Task: estimate the HSE06 on r2SCAN geometries result for an O atom (bonded to 1 Ga and 2 Zn; 2.59 Å from the defect) at interstitial H (charge -1; as H on metal; nearest metals Ga at 1.5 Å, Zn at 2.2 Å, Zn at 2.3 Å, Zn at 2.9 Å and Zn at 3.4 Å) in amorphous Ga-Zn oxide (Ga:Zn = 1:2) (remark: such values missed their lab check; a learned potential made the glass; usually not the lowest form at this charge).
Answer: quadrupole coupling C_Q of ¹⁷O 4.68 MHz

Task: estimate the PBEsol ΔSCF on r2SCAN+rVV10 geometries result for a Xe atom (bonded to Ti of the surface) of reacted XeF2 (split into Xe (on Ti) and 2 × F (on Ti)) on clean TiN(100) surface (surface concentration Γ = 0.86 nm⁻²) (remark: its lab check passed, but had no case like this; other products may be lower; the hole is probably overscreened in this small cell).
Answer: core-level Xe 3d5/2 binding energy (from the Fermi level, calibrated to one measured line) 671.19 eV

Q: What does optB88-vdW on rev-vdW-DF2 geometries give for an ordered monolayer of the sulfonic acid C10H5F17O3S (R-SO3H → RSO3* + H*, R = 1H,1H,2H,2H-perfluorodecyl, H* on a surface anion) on pristine Cu2O(111) (packing density 2.15 molecules/nm², 2 per supercell) (remark: this kind of calculation missed its lab check; such changes were mostly too negative; a non-stoichiometric surface may be more stable; includes a rearrangement of the surface)?
A: The change in work function on coating (the step in the vacuum level, with no band bending) is -0.01 eV.

Q: What does r2SCAN on HSE06 geometries give for the palladium-hydrogen pair (Pd_{Si}–H_{i}) in silicon (Si) (charge 0, spin 1/2, about C1 symmetry, nucleus: Si with 3 Si at 2.33 to 2.37 Å, 1 Pd at 2.41 Å and 1 H at 2.57 Å, with the most spin)?
A: The net spin on the atom (in its Voronoi cell) is 0.226 electrons.

Q: What does optB88-vdW//rev-vdW-DF2 give for dissociation of adsorbed SiFI into SiF* and I* on Si-terminated CoSi2(111) (remark: not checked against measurements)?
A: The reaction energy (each species adsorbed separately) is -0.18 eV.

Q: What does HSE06 ΔSCF on r2SCAN geometries give for nitrogen-site antimony (Sb_{N}) in gallium(III) nitride (GaN) (charge 0, atom: N with 4 Ga at 1.96 to 1.97 Å, 5.1 Å from the defect) (remark: such values missed their lab check)?
A: The core-level N 1s binding-energy shift (relative to the perfect crystal) is 0.07 eV.

Task: estimate the PBE0-D3(BJ)//ωB97X-D3(BJ) result for the gas-phase dissociation TaCl4(OiPr) → TaCl4 + OiPr (remark: not checked against measurements).
Answer: bond dissociation energy at 0 K 4.09 eV

Q: What does HSE06 (partly with r2SCAN force constants) + T-matrix and Boltzmann transport give for H on N's site in β-Si3N4 (P63/m) (2c (on the threefold axis) N site, charge +2, no free-carrier scattering, 1e20 defects/cm³) (remark: the same calculation in r2SCAN missed its lab check on dopants that give free carriers; the defect's scattering is probably a little low; this method makes the pure crystal's conductivity far too high; rough, as a distortion around the defect is nearly unstable)?
A: The mean phonon-defect scattering rate from the force-constant change alone (2 THz) is 0.86 ns⁻¹, the mean phonon-defect scattering rate from the force-constant change alone (3 THz) is 35 ns⁻¹, the mean phonon-defect scattering rate from the force-constant change alone (4 THz) is 86 ns⁻¹, the mean phonon-defect scattering rate from the force-constant change alone (6 THz) is 110 ns⁻¹, the mean phonon-defect scattering rate from the force-constant change alone (8 THz) is 110 ns⁻¹ and the mean phonon-defect scattering rate from the force-constant change alone (12 THz) is 110 ns⁻¹.

Q: What does HSE06 on r2SCAN geometries give for an O atom (bonded to 2 Ga and 1 Zn at 1.83 to 2.13 Å) in amorphous GaZnO_x (Ga/Zn = 1/5) (defect-free quenched configuration #1) (remark: such values missed their lab check; a learned potential made the glass; the sign means little, as η is near 1)?
A: The quadrupole coupling C_Q of ¹⁷O is -5.59 MHz.

Task: estimate the optB86b-vdW on r2SCAN geometries result for aluminum-site indium (In_{Al}) in cubic nickel monoaluminide (NiAl) (Pm-3m) (remark: not checked against measurements).
Answer: solution energy (against bulk In and bulk Al) 1.56 eV

Task: estimate the B3LYP-D4/C-PCM result for the aqueous cleavage of the Ga-O bond of [Ga(OH)3-OSi(OH)3]⁻ (a cluster model of a silicate of Ga) by F⁻ (3 additional explicit H₂O, etchant at 1 mol L⁻¹, path starting with binding of the new group at the metal center) (remark: this method missed its lab check; continuum solvation is poor at so high a charge; the metal has fewer neighbors than in many solids, so may react far more easily than its film; the metal may hold too few waters; ωB97M-V's barriers on metals are below measured ones; forms with a further bridge, which can be much lower, were left out).
Answer: Gibbs energy rise at 25 °C (between the two points that set ωB97M-V's barrier) 50.6 kJ/mol

Q: What does r2SCAN+rVV10 give for the reaction [C4H9S]* + HfCp2Me2 → Me* + [C4H9S]Hf(C5H5)2Me (HfCp2Me2 = bis(cyclopentadienyl)dimethylhafnium) at a full inhibitor layer of butanethiol (bound by BuSH + OH* → C4H9S* + H2O; 3.3 per nm²) on amorphous HfO2 with 6.7 OH per nm² (1.19 nm² cell) (remark: not checked against measurements; an unconfirmed saddle; one patch of a glass that a learned potential made)?
A: The transition-state energy (relative to the separated reactants) is 0.50 eV and the activation barrier (from the adsorbed state) is 1.22 eV.